Calculated properties

- ordered GaAs0.25Sb0.75 [Pmm2, no. 25]: r2SCAN unit-cell parameter a 4.261 Å, b-axis lattice constant 8.524 Å, c 5.996 Å, crystal density 5.482 g/cm³, average nearest-neighbor distance 2.561 Å
- TiSiC2 [Cm]: PBEsol enthalpy of formation -0.1 eV/atom